First-principles data

formula; space group; system; theory; remark; result
Ag1 Se2 Tm1; #19; thulium-on-silver antisite; HSE; "further charges may be stable; 4f levels left out"; "transition level ε(2+/1+) measured from the VBM 1.69 eV; transition level ε(2+/1+) measured down from the CBM 0.37 eV"
LaVO4; P21/c; Mg on La's site; DD-RSH-CAM; -; "transition level ε(3+/2+) measured from the VBM 1.41 eV; transition level ε(3+/2+) measured down from the CBM 5.27 eV; transition level ε(2+/1+) measured from the VBM 2.16 eV; transition level ε(2+/1+) measured down from the CBM 4.52 eV; transition level ε(1+/1-) measured from the VBM 2.43 eV; transition level ε(1+/1-) measured down from the CBM 4.26 eV"
Ba3 P4 Sn2; #14; V_P, reduced coordinates (0.07, 0.68, 0.2), position 4e; DD-RSH-CAM; further charges may be stable; "transition level ε(1+/0) measured from the VBM 1.41 eV; transition level ε(1+/0) measured down from the CBM 0.02 eV"
Ba5 Sn1 Te6; #12; V_Te, on the 4i (0.26, 0, 0.74) site; DD-RSH-CAM; further charges may be stable; "transition level ε(2+/1+) measured from the VBM 1.80 eV; transition level ε(2+/1+) measured down from the CBM 0.75 eV; transition level ε(1+/0) measured from the VBM 2.01 eV; transition level ε(1+/0) measured down from the CBM 0.54 eV"
O8 Sc1 Te2 V1; #14; Zr_Sc; r2SCAN+rVV10 with HSE06 band edges; further charges may be stable; "transition level ε(1+/0) measured from the VBM 3.19 eV; transition level ε(1+/0) measured down from the CBM 0.80 eV"
MgCdSi2P4; I-4; interstitial H; r2SCAN with HSE06 band edges; -; "transition level ε(1+/1-) measured from the VBM 1.54 eV; transition level ε(1+/1-) measured down from the CBM 0.57 eV"
Ge5Si11; P1; Al on Ge's site, site 1a at 0.49 0.43 0.69; HSE; -; "transition level ε(0/1-) measured from the VBM 0.03 eV; transition level ε(0/1-) measured down from the CBM 1.05 eV"
In2Si2O7; C2/m; Al on Si's site; r2SCAN with HSE06 band edges; further charges may be stable; "transition level ε(0/1-) measured from the VBM 1.40 eV; transition level ε(0/1-) measured down from the CBM 3.31 eV"
InSbO4; P21/c; Sn on In's site; r2SCAN with HSE06 band edges; -; "transition level ε(1+/0) measured from the VBM 2.71 eV; transition level ε(1+/0) measured down from the CBM 0.02 eV"
sapphire (Al₂O₃); -; Cl_O–Mg_Al pair; HSE; "Cl_O–Mg_Al(-2) has rearranged away from the named sites; the host may rearrange around Cl_O–Mg_Al(-2); at or just beyond a band edge in HSE06"; "transition level ε(0/2-) measured from the VBM 8.22 eV; transition level ε(0/2-) measured down from the CBM -0.12 eV"
BaGe2P2; P42mc; Ge vacancy, site 4e at 0.17 0.5 0.62; r2SCAN with HSE06 band edges; -; "transition level ε(2+/1+) measured from the VBM 0.26 eV; transition level ε(2+/1+) measured down from the CBM 0.99 eV; transition level ε(1+/0) measured from the VBM 0.35 eV; transition level ε(1+/0) measured down from the CBM 0.90 eV"
K2Ge(IO3)6; R-3; interstitial H; HSE; -; "transition level ε(1+/1-) measured from the VBM 2.76 eV; transition level ε(1+/1-) measured down from the CBM 1.77 eV"
Ge1 Pt1 Se1; #29; N_Se; r2SCAN with HSE06 band edges; -; "transition level ε(0/1-) measured from the VBM 0.42 eV; transition level ε(0/1-) measured down from the CBM 0.44 eV"
Ga2 O6 Sr3; #139; V_O, 8g site at (0, 0.5, 0.08); DD-RSH-CAM; further charges may be stable; "transition level ε(2+/1+) measured from the VBM 3.71 eV; transition level ε(2+/1+) measured down from the CBM 0.62 eV; transition level ε(1+/0) measured from the VBM 3.83 eV; transition level ε(1+/0) measured down from the CBM 0.50 eV"
C₆H₂PO₂F₅; #4; V_F, site 2a: 0.21 0.46 0.24; r2SCAN+rVV10 with HSE06 band edges; -; "transition level ε(0/1-) measured from the VBM 3.08 eV; transition level ε(0/1-) measured down from the CBM 1.96 eV"
rock-salt SrS; -; Srᵢ; r2SCAN+rVV10 with HSE06 band edges; further charges may be stable; "transition level ε(2+/1+) measured from the VBM 3.18 eV; transition level ε(2+/1+) measured down from the CBM 0.27 eV"